Computed values

Hf(NH3)CpCl3 adsorbed on Hf/N-terminated HfN(100) by rev-vdW-DF2 (remark: an adsorbate's ring lies on the surface, and has nearly left its metal) => smallest bond length between Hf of the adsorbate and N of the surface 2.22 Å, d_min(Hf_ads-Hf_surf) 3.03 Å, smallest bond length between C of the adsorbate and Hf of the surface 2.38 Å, smallest bond length between Cl of the adsorbate and Hf of the surface 2.60 Å, r_max(C–C), adsorbate-internal bonds 1.49 Å, adsorbate Hf–C bond length 2.52 Å
perovskite-type CaTiO3 co-doped on the Ti sublattice with 1 Mg and 1 W per 8 formula units, lowest-energy config. found, stress = 0, SG P1, pseudocubic a ≤ b ≤ c, single domain, 0 K, const. strain by DFT (PBEsol) (remark: the same calculation in r2SCAN+rVV10 missed its lab check; the cell is polar, so this may be a frozen ferroelectric's response; r2SCAN+rVV10 overestimates undoped CaTiO3's permittivity) => dielectric constant along b between fields of ±1 MV/cm 151, b-axis induced polarization at E = 1 MV/cm (stiffer bias polarity) 13.03 μC/cm², stored energy density at 1 MV/cm along the b axis for the stiffer field polarity 4.58 J/cm³, b-axis polarization induced by a 1 MV/cm field of the softer polarity 13.59 μC/cm², charged energy density for a b-axis field of 1 MV/cm with the dielectrically softer polarity 4.57 J/cm³
bare β-Mo2N-type tetragonal W2N(001), ordered monolayer of the carboxylic acid C5H10O2 (R-COOH → RCOO* + ½ H2, R = butyl), surface density 5.46 molecules per nm², 1 in each cell by rev-vdW-DF2 (remark: not checked against measurements; the uncoated surface has a lower, rebuilt form) => reaction energy per molecule relative to the uncoated surface and gas-phase molecules (negative = favorable) -3.11 eV, areal reaction energy ΔE/A (uncoated surface and gas as reference, ΔE < 0 favorable) -17.0 eV/nm²
RuTi [Pm-3m, #221], vacancy-mediated Mn diffusion, Ru-site substitutional–vacancy pair, vacancy also on the Ru site by RPBE on r2SCAN geometries (remark: the same calculation in r2SCAN missed its lab check; an upper bound) => activation energy for diffusion with a frozen-in vacancy concentration 3.93 eV
amorphous InGaZnO_x (In/Ga/Zn molar ratio 2/3/1), Ga atom (bonded to 4 O; 2.86 Å from the defect) at an O vacancy holding one H (charge -1; as H on metal; the missing O was bonded to 2 In and 2 Ga; nearest metals In at 1.6 Å, In at 2.1 Å, Ga at 2.2 Å, Ga at 2.3 Å and Zn at 3.4 Å) by r2SCAN meta-GGA (remark: not checked against measurements; a learned potential made the glass; metals trap two of the electrons, and in HSE06 such forms are almost never as stable as charge +1; without the cell's charged background, about 0.2 eV higher per unit of positive charge; with the core hole its sign may differ) => initial-state Ga 1s core-level binding energy shift relative to the Ga average in the defect-free film -0.07 eV, ΔE_B(Ga 1s, initial state) with respect to the same site in the defect-free cell -0.01 eV
gaseous B(NH2)2, name: diamidoboron by binary-encounter-Bethe (BEB) theory on G0W0 levels//ωB97X-D3(BJ) (remark: this method missed its lab check) => maximum total electron-impact ionization cross section 7.74 Å²
chlorinated rutile TiO2(110) surface with 2.6 terminal and 2.6 bridging Cl atoms per nm², etch step *TiCl2 + *O + HF(g) + H2O(g) → *TiCl2-F + *O-H + H2O(g), where F is shared with Ti (HF splitting its H-F bond over TiCl2 and O, with H2O as the proton's relay), site with four Ti–O bonds (1.83, 1.84, 1.96, 2.01 Å) and two Ti–Cl bonds (2.47, 2.50 Å) on one Ti in the starting structure, 1.15 nm² per cell by rev-vdW-DF2//r2SCAN+rVV10 (remark: not checked against measurements; a barrierless path may exist; a higher saddle may lie on the way; includes the strain of a crowded layer; other bonds change too; sensitive to the slab's thickness; the barrier may be largely the molecule's release from another site; the saddle covers only a later part of the step) => largest cumulative energy rise from any state to a later one on the reaction and desorption pathway 1.48 eV
Zn4SeS3 [P-43m], Li on Zn's site, an ordered alloy by r2SCAN with HSE06 band edges + a polaron self-interaction correction (remark: may be too deep; the host's gap may be too narrow; this method missed its lab check) => (0/−1) level relative to the valence band maximum 0.36 eV, (0/−1) level's depth below the conduction band minimum 2.67 eV
an extra In atom in amorphous Ru50Zr50, relaxed from the largest voids, mean over sites by r2SCAN meta-GGA (remark: this method missed its lab check; a learned potential made the glass; a lower path may be missing; some hops end in hardly any well; single hops understate the barrier to diffusion) => activation energy of the lowest-barrier elementary jump 1.63 eV
Pt monomer at an A step (square microfacet) on Rh(111) by transition-state theory on PBEsol (remark: the same calculation in r2SCAN+rVV10 missed its lab check on barriers; the prefactor is assumed, and may be tenfold off) => step-edge exchange rate per path for adatom descent at 25 °C 8400 s⁻¹, step-edge exchange rate per path for adatom descent at 100 °C 380000 s⁻¹, step-edge exchange rate per path for adatom descent at 250 °C 2.9e+07 s⁻¹, step-edge exchange rate per path for adatom descent at 400 °C 3.3e+08 s⁻¹
monoclinic (P21/c) Hf0.5Zr0.5O2 with Sr on 3.12% of the cation sites and compensating vacancies on 1.56% of the O sites, clamped to the polar phase's (111) plane at +2% biaxial strain, in its own lowest orientation, one quasi-random Zr16Hf15SrO63 cell by HSE06 on r2SCAN+rVV10 geometries (remark: not checked against measurements) => E_HOMO − E_HOMO(polar Pca2_1 film), anion-aligned -0.08 eV, ΔE_C relative to the polar Pca21 film (aligned at the anions) -0.05 eV
(0001)-oriented wurtzite Al0.67Sc0.33N between shorted (110)-oriented molybdenum electrodes, 8 cation planes thick, ordered alloy with zigzag chains of the rarer cation, bcc Mo strained to fit the film, abrupt single-domain model, with Al in place of all the outermost cations at its top interface by LDA on r2SCAN+rVV10 geometries (remark: not checked against measurements; such voltages were far off in lab checks, mostly with the wrong sign) => built-in potential difference at zero D field (electron SBH, top minus bottom) -0.04 V